r2SCAN gives Ca1 P5 [#11] a bulk modulus B0 of 43 GPa. r2SCAN gives Ge2 La2 N1 Y2 [#139] a ⟨V_Bader⟩(La) of 26.2 Å³, a ⟨V_Bader⟩(Y) of 15.2 Å³, a ⟨V_Bader⟩(Ge) of 38.2 Å³ and a ⟨V_Bader⟩(N) of 15.2 Å³. r2SCAN+rVV10 gives Ca1 Cl6 Cs1 Np1 [#163] a Np magnetic moment of 3.68 Bohr magnetons. r2SCAN gives Ni1 Rh1 W1 [#44] a bare plasma frequency ωpl of 5.67 eV, an rms band velocity at the Fermi level of 4.95 ×10⁵ m/s, a ρ·λ of 7.97 ×10⁻¹⁶ Ω m², a lowest plasma frequency ωp of 3.79 eV, a maximum plasma energy ħω_p of 7.34 eV and a ρλ product along the best axis of 4.82 ×10⁻¹⁶ Ω m². r2SCAN gives Ga1 Pt6 Zn5 [#71] a L* (CIELAB colour) of 79, a color coordinate a* of 1, a CIELAB b* of 5 and a CIELAB chroma of 5. r2SCAN + SOC gives C16H22ORu [#2] a valence-band spin-splitting energy of 0.00 meV, a valence-band spin-splitting coefficient α of 0.00 eV Å, a conduction-electron spin splitting of 0.00 meV and a conduction-band spin-splitting coefficient α of 0.00 eV Å. r2SCAN+U gives Cl6 In1 Na1 Ni1 [#163] an occupation n_3d per Ni atom of 8.3, an occupied Ni 3d band center relative to the valence band maximum of -2.75 eV, an occupation n_5s per In atom of 0.8, an occupied In 5s band center relative to the valence band maximum of -6.09 eV, an occupation n_5p per In atom of 1.4 and an occupation n_3p per Cl atom of 5.5. r2SCAN gives Ni1 Pd3 Ti1 [#12] a reflectance at 450 nm of 65 %, a reflectance at 550 nm of 62 %, a reflectance at 633 nm of 60 % and a reflectance at 650 nm of 60 %. r2SCAN predicts that Cu2 V3 [#139] has a Vzz(Cu) of 0.34 ×10²¹ V/m², a ηQ(Cu) of 0.36, a magnitude of CQ(Cu) of 1.79 MHz and a highest nuclear quadrupole resonance frequency of copper of 0.915 MHz. r2SCAN+rVV10 gives Ca2 Cl7 Cs1 Rb2 [#139] an enthalpy of formation of -2.59 eV per atom. r2SCAN+rVV10 shifted to the HSE06 gap gives C11H11N3O2S [#2] a photon energy hν at the 1 per micron onset of direct absorption of 4.36 eV, a calculated absorption onset energy minus bandgap of 0.12 eV, a photon energy hν at the 10 per micron onset of direct absorption of 4.86 eV, a direct optical absorption coefficient α at λ = 589 nm of 0.00 per μm and a theoretical maximum power conversion efficiency of a 0.5 μm thick solar cell from direct absorption of 0.0 %. r2SCAN predicts that Ir1 P1 Zr1 [#11] has a density of states at the Fermi level of 0.28 per eV per atom. r2SCAN+rVV10 shifted to the HSE06 gap predicts that Be2 Br6 Mg1 [#15] has a refractive index at 589 nm at 56° to the c axis of 1.83, a real part of the refractive index for E ∥ b at 589 nm of 1.83 and an index of refraction at 32° to the a-axis for a wavelength of 589 nm of 1.85. r2SCAN+rVV10 gives Ca5 Pb1 Se6 [#12] a Bader partial charge averaged over Ca sites of 1.50 e, a Bader partial charge averaged over Pb sites of 0.96 e and a Bader partial charge averaged over Se sites of -1.41 e. r2SCAN predicts that ordered Nb2Ga0.5Al0.5 [#124] has a ρλ along the worst axis of 17.8 ×10⁻¹⁶ Ω m². r2SCAN gives Al1 Ge1 Sc2 [#11] a nearest-neighbour Al–Ge distance of 2.55 Å and a nearest-neighbour Sc–Ge distance of 2.81 Å. HSE06 gives Br6 Eu1 Rb4 [#167] a calculated band gap of 3.07 eV. r2SCAN gives Ag5 Bi1 S4 [#71] a volume per atom of 21.6 Å^3/atom. r2SCAN gives Pd4 Si2 Sr3 [#12] a reflectance at 450 nm of 42 %, a reflectance at 550 nm of 49 %, a reflectance at 633 nm of 52 % and a reflectance at 650 nm of 54 %. r2SCAN gives Ga2 Mg3 Rh1 [#71] a nearest-neighbour Rh–Ga distance of 2.52 Å, a nearest-neighbour Mg–Rh distance of 2.73 Å and a nearest-neighbour Mg–Ga distance of 2.79 Å. r2SCAN predicts that BaPtCuAl [R3m] has a magnitude of CQ(Cu) of 35.1 MHz, a highest nuclear quadrupole resonance frequency of copper of 17.5 MHz, a Vzz(Al) of 4.48 ×10²¹ V/m², a ηQ(Al) of 0.00, a magnitude of CQ(Al) of 15.9 MHz and a highest nuclear quadrupole resonance frequency of aluminum of 4.77 MHz. r2SCAN predicts that Ag7 Mg1 [#225] has a nearest-neighbour Ag–Ag distance of 2.91 Å and a nearest-neighbour Mg–Ag distance of 2.91 Å. r2SCAN gives Ag3 Ca2 Ga1 [#8] an enthalpy of formation of -0.35 eV per atom. r2SCAN predicts that P4 Pt1 Sr3 [#71] has an interband imaginary permittivity ε″ at 3 eV of 6.9 and an interband imaginary permittivity ε″ at 5 eV of 9.5.